Computed values

When the initial uptake of RuO4 after the inhibitor benzotriazole (100 Pa; a full layer wherever it stays) on bare Cu(111) vs. methylated a-SiO2 as a SiOCH model (2.8 nm⁻² Si-CH3, 1.4 nm⁻² OH) (precursor gas at 10 Pa) is calculated with transition-state theory on r2SCAN+rVV10 (no better than guessing on published processes) (remark: this method missed its lab check on sticking probabilities; first steps on ideal surfaces, not a film's selectivity; one patch of a glass that a learned potential made; the slab may have a lower form; this approach missed its lab check on selectivity; uptake on Cu(111) is rough; uptake on SiOCH may be too low), the orders of magnitude by which uptake on Cu(111) is faster than on SiOCH at 150 °C is 8.6, the orders of magnitude by which uptake on Cu(111) is faster than on SiOCH at 250 °C is 7.1 and the orders of magnitude by which uptake on Cu(111) is faster than on SiOCH at 350 °C is 6.1.